DFT results

At the HISS + one-dimensional multiphonon theory with HSE06 coupling level, an arsenic-on-gallium substitution in α-gallium nitride (net magnetization 0 μB (q = +2), 1 μB (q = +1)) (remark: one charge is never the lowest (negative U); from an extrapolated curve; near or past the s-wave limit, so it only shows fast capture; such values missed their lab check badly, and real capture can be far faster) shows an electron-capture cross section of the +2 charge state at 300 K, direct multiphonon process of 5.6e-14 cm².
According to r²SCAN on r²SCAN+rVV10 geometries, an O atom (in CH3O; bonded to C, and to 3 Mo of the surface) of reacted SiMe3(OMe) (split into C3H9Si (on O) and CH3O (on Mo)) on p(2×1)-O/Mo(110) (0.5 ML, threefold hollow) (adsorbed at a surface density of 0.89 × 10¹⁴ per cm²) (remark: other products may be lower) has a ground-state QTAIM charge of O of -1.17 e, a Bader charge of O with the core hole (hole charge included) of -0.76 e and a Bader electrons gained by the adsorbate upon core-hole creation (overestimates the charge transfer) of 0.48.
According to r²SCAN+rVV10, polar orthorhombic (Pca21) HfO2 with Pb on 9.38% of the cation sites and compensating vacancies on 4.69% of the O sites (stress-free, one quasi-random Hf29Pb3O61 cell, uniform polarization reversal with oxygen crossing the cation planes, through Pbcm) has an average anion displacement relative to the cations of 0.658 Å and a path-averaged effective charge of an anion of -2.11 e.
At the harmonic transition-state theory on optB88-vdW//rev-vdW-DF2 level, SiN* → N* + Si* on Al/Ni-terminated NiAl(110) (remark: the same calculation in rev-vdW-DF2 missed its lab check on barriers) shows a lg(k_fwd/s⁻¹) at 200 °C of 2.5, a lg(k_fwd/s⁻¹) at 300 °C of 4.4, a lg(k_fwd/s⁻¹) at 400 °C of 5.7 and a log10 kb (s⁻¹ per site, unit coverages) at 300 °C of 7.9.
At the PBEsol level, ZnO (wurtzite), Ca content 25% of cation sites ((0001) film, in-plane biaxial strain -3%, a single quasi-random Zn₃₆Ca₁₂O₄₈ configuration) (remark: not checked against measurements) shows a unit-cell edge length a of 3.264 Å and a c lattice parameter of 5.444 Å.
At the HSE06 on r²SCAN+rVV10 geometries level, few-layer WS₂ (N = 3) with AbA CaC AcA stacking order (site letters run upward through the stack, cations lowercase and anions uppercase) (remark: not checked against measurements) shows an average electrostatic potential at the atoms of layer 2 relative to those of layer 1 (layers numbered from the bottom) of 54.0 mV and an average electrostatic potential at the atoms of layer 3 relative to those of layer 2 (layers numbered from the bottom) of -5.9 mV.
According to PBE0-D3(BJ)//ωB97X-D3(BJ), the gas-phase dissociative electron attachment e⁻ + MoO2F2 → MoOF2 + O⁻ (remark: not checked against measurements) has a thermochemical threshold at 0 K of 4.78 eV.
According to RPBE, O grain-boundary diffusion in the (11-21)[1-100] symmetric tilt GB of HCP Ru (remark: the same calculation in r2SCAN missed its lab check) has an energy barrier for interstitial oxygen migration parallel to [1-100] of 0.87 eV and an energy barrier for interstitial oxygen migration parallel to [11-2-6] of 0.87 eV.
According to PBEsol on HSE06 geometries, a pair made of a zinc-on-indium substitution and a hydrogen interstitial defect in bixbyite indium oxide (space group Ia-3) (charge +1, spin 1/2, on the In site with 6 O at a mean 2.19 Å, about C1 symmetry, nucleus: In with 6 O at 2.15 to 2.26 Å, 2.26 Å from the atom with the most spin) has a CQ(¹¹⁵In) of 157 MHz and a net spin within the atom's Voronoi cell of -0.004 electrons.
According to ωB97M-V//ωB97X-D3(BJ), dissociative electron attachment to gas-phase InOF yielding O⁻ and InF (remark: not checked against measurements) has a thermochemical threshold at 0 K of 0.41 eV.
According to ωB97M-V/SMD//B3LYP-D4, the third transition state in the aqueous cleavage of the Si-O bond of Si(OH)F2-OH by HF (3 further explicit waters, etchant at 1 mol/L, associative path; at this point: Si-O breaks) (remark: the vibrations don't confirm a saddle) has a Si-O Wiberg bond order (bond to the leaving group) of 0.11, a charge of the central Si in Knizia's intrinsic atomic orbital scheme of 2.09 e and an IAO charge on the leaving O of -0.74 e.
At the harmonic transition-state theory on optB88-vdW//rev-vdW-DF2 level, the reaction Ni(tmeda)Cl2* + SiI3* → Ni(tmeda)Cl* + SiClI3* on Ni/Si-terminated NiSi(111) (tmeda: tetramethylethylenediamine) (remark: the same calculation in rev-vdW-DF2 missed its lab check on barriers; the path may rise further; only an estimate, as no saddle converged) shows a log10 of the forward rate constant in site⁻¹ s⁻¹ at 200 °C and unit coverages of 5.9, a log10 of the forward rate constant in site⁻¹ s⁻¹ at 300 °C and unit coverages of 6.9, a log10 of the forward rate constant in site⁻¹ s⁻¹ at 400 °C and unit coverages of 7.7 and a log10 kb (s⁻¹ per site, unit coverages) at 300 °C of 6.4.